When RhPtP in F-43m is calculated with r²SCAN, the unscreened plasma energy of free electrons is 4.90 eV, the lowest plasmon is 12.96 eV, the sunlight absorbed by an opaque piece is 46 %, the daylight through a 10 nm film is 25 % and the mean interband ε2 from 800 to 2500 nm is 23.
When In$_{13}$Sn$_3$ in Amm2, #38 is calculated with r²SCAN, the computed band gap is 0.00 eV.
When Ti$_6$SiTe$_2$ in P-62m, #189 is calculated with r²SCAN, the interband ε2 (0.5 eV) is 61, the interband ε2 (0.75 eV) is 39, the interband ε2 (1 eV) is 38, the interband ε2 (1.25 eV) is 38, the interband ε2 (1.5 eV) is 35 and the interband ε2 (2 eV) is 21.
We ran r2SCAN+U shifted to the HSE06 gap on V$_2$O$_3$F$_3$ in C2, #5 and found that its refractive index at long wavelengths is 2.19, its electronic permittivity is 4.82, its refractive index at 589 nm is 2.34, its birefringence at long wavelengths is 0.721, its birefringence at 589 nm is 0.869 and its Abbe number is 10.